HSE06 predicts that Os at the Zr position in monoclinic ZrO2 in P21/c (charge -3, spin 1/2, about C1 symmetry, nucleus: O with 1 Os at 2.08 Å and 3 Zr at 2.11 to 2.23 Å, 2.08 Å from the atom with the most spin) (remark: this charge is never the stable one) has an isotropic ¹⁷O hyperfine coupling a of 0.21 MHz, an axial ¹⁷O hyperfine coupling b (A∥ = a + 2b) of -3.02 MHz, a quadrupole coupling eQVzz/h of ¹⁷O of -3.11 MHz, a field-gradient asymmetry η of 0.49, a net spin on the atom (in its Voronoi cell) of 0.010 electrons and a net p spin on the atom (in its PAW sphere) of 0.004 electrons.
r2SCAN+rVV10//rev-vdW-DF2 predicts that the reaction Mo(C6H6)* → Mo(cyclo[CCHCHCHCHCH])* + H* on Si-terminated Mo3Si(110) precovered with 17.7 Si per nm² (supercell area of 1.35 nm²) (remark: the same calculation in rev-vdW-DF2 missed its lab check on clean surfaces' barriers; the surface itself rearranges; the layer rearranges into a lower form than its reference; the barrier may be far too high, as the path may not begin at the reactant's lowest pose; the search may have missed a lower arrangement of the layer; the barrier may be too low, as DFT didn't follow the whole path) has a reverse activation barrier from the separately adsorbed products of 2.19 eV.
LAK on r2SCAN geometries predicts that an O atom (bonded to 2 In and 2 Zn; 2.87 Å from the defect) at an O vacancy holding two H (charge +2; as one H on metal and a hydroxyl; the missing O was bonded to 2 In and 2 Zn; nearest metals In at 2.1 Å, Zn at 2.1 Å, Zn at 2.4 Å, In at 2.8 Å and Zn at 3.0 Å) in amorphous In-Zn oxide (In:Zn = 1:2) (remark: such values missed their lab check; a learned potential made the glass) has a quadrupole coupling C_Q of ¹⁷O of 1.76 MHz.
TASK gives an As vacancy with added 2 F near the interface of Al2O3 on Ga-terminated GaAs(001) (1.7 Å into the GaAs from interface 1, the upper cation-terminated (001) face of GaAs against Al2O3) (remark: one site in one model; shallow levels aren't counted) a stable charge with the Fermi level at the VBM of GaAs of 1 e and a stable charge with the Fermi level at the CBM of GaAs of -1 e.
PBEsol predicts that a single Co adatom on Ru(0001) with Bi in a quarter of its top layer (remark: the adatom is metastable, as it's lower once it enters or rearranges the surface; the clean slab's structure differs between functionals; the added element's arrangement is assumed) has an energy change on exchange with a surface atom of -2.331 eV.
r²SCAN predicts that an In atom (with a share of the trapped electrons; neighbours O at 2.16, 2.23 and 2.29 Å; nearest metal Zn at 2.89 Å; 2.73 Å from the defect) at interstitial H (charge -1; as a hydroxyl; nearest metals Zn at 2.5 Å, Zn at 2.6 Å, Ga at 2.7 Å, In at 2.7 Å and In at 2.8 Å) in amorphous indium gallium zinc oxide with an atomic ratio of In:Ga:Zn = 5:1:6 (remark: a learned potential made the glass; it may ionize in a larger cell; metals trap two of the electrons, and in HSE06 such forms are almost never as stable as charge +1; includes a lasting rearrangement of the glass) has a gain of s electrons in the atom's sphere (relative to the same atom without the defect) of 0.25.
r2SCAN-D4//ωB97X-D3(BJ) gives the gas-phase dissociative ionization e⁻ + Si(NMe2)(OH) → Si(OH) + NMe2⁺ (rearranged) + 2 e⁻ (remark: not checked against measurements) a thermochemical threshold energy at 0 K of 9.77 eV.
PBEsol gives the band of the antisymmetric S-O stretch of O bonded to Hf and S (one mode per cell) at the reacting site after the step OH* + MeSO3H → O3SMe* + H2O on HfO2(-111) (monoclinic, hydroxylated, terminal OH 2.3/nm², bridging OH 2.3/nm²) (1.3 nm² surface cell) (remark: such values missed their lab check in r2SCAN+rVV10; the product may have lower forms) a harmonic wavenumber of 1088 cm-1.
RPBE//rev-vdW-DF2 predicts that the decomposition of chemisorbed or physisorbed RuH(PF3) to surface-bound Ru(PF3) and H on Al/Ru-terminated RuAl(110) (remark: a ligand is bound by another atom than usual; the barrier may be far too high, as the path may not begin at the reactant's lowest pose) has an activation barrier from the adsorbed reactant of 0.44 eV.
HISS gives interstitial Ta in β-Si3N4 (spin magnetic moments of 2 and 1 μB in charge states +1 and 0, respectively) (remark: this method missed its lab check) a transition level above valence band (+1/0) of 4.47 eV and a transition level below conduction band (+1/0) of 2.16 eV.
PBEsol predicts that a lone W adatom on the Cr-alloyed Cu(100) surface, with Cr in 25% of top-layer sites (remark: the same calculation in r2SCAN+rVV10 missed its lab check on metal adatoms; the program warned about an electronic state; functionals disagree on its spin; the added element's arrangement is assumed; one such structure, met by chance) has an adsorption energy from the free atom, once it has entered or rearranged the surface of -5.876 eV.
HSE06+D3(BJ) predicts that the oxygen vacancy near the interface between amorphous Al2O3 and SnO(001) (6.1 Å from interface 2 in a-Al2O3, coordinated by 3 Al) (remark: one site in one model; shallow levels aren't counted; a lower structure may be missing) has a stable charge across the gap of SnO of 2 e.